When ScInAlGaN4 [Cm] is calculated with HSE06 (remark: doubtful: the cell and its end members may not have kept one structure), the ΔH_mix relative to ScInAl2N4 (Cm) and ScInGa2N4 (Cm) is 1.439 meV per atom.